C1 Ga2 Hf4 N1 in #164 (at the lattice parameters of Ti₄Ga₂CN) was studied in SCAN+rVV10, where its density of states within about 0.2 eV of the Fermi energy equals 0.305 states/eV per atom.
Within HSE06, Rb2SnGeSbBi in Cm is found to have a volume per atom of 37.7 Å3/atom.
Within mBEEF, Cl2 Pb3 S2 in #12 is found to have an enthalpy of formation of -0.88 eV atom⁻¹.
Within r²SCAN+rVV10, ordered PdSe₁.₇₅S₀.₂₅ in #156 (remark: doubtful: it includes the strain energy of another functional's geometry) is found to have an enthalpy of formation of -0.32 eV atom⁻¹.
Ca1 S5 Ti2 in #5 was studied in r²SCAN (remark: doubtful: the gap is so narrow that the bands may be inverted), where its direction-averaged hole mass m_h (harmonic mean) equals 1.839 m_0.
Within r²SCAN+rVV10, BAl3N3Sb in P3m1 is found to have a density of states within about 0.2 eV of the Fermi energy of 0.141 states/eV per atom.
Within HSEsol, MnNi3Ga2 in P-3m1 (+0.75% biaxial strain in the (0001) plane) is found to have a calculated bandgap of 0.00 eV.
Cu1 Ni2 W1 in #119 was studied in PBEsol, where its density of states within about 0.2 eV of the Fermi energy equals 0.931 states/eV per atom, its avg. Fermi velocity v_F equals 2.181 10⁵ m/s, its Voigt–Reuss–Hill shear modulus equals 69.64 GPa, its aggregate Young's modulus Y (VRH) equals 191.4 GPa, its elastic stiffness coefficient c11 equals 324.0 GPa and its elastic stiffness coefficient c12 equals 217.1 GPa.